Computed values

Within optB88-vdW, orthorhombic Bi2S3 is found to have a heat of formation of -0.43 eV atom⁻¹. In the lab, it shows a formation enthalpy of -143.1 kJ/mol (bismuthinite). perovskite O3ScTb was studied in Meep, on r2SCAN with the gap of HSE06, where its wire grid polarizer contrast ratio at 193 nm equals 1.4 dB and its 193 nm transmittance as a wire-grid polarizer equals 84 %.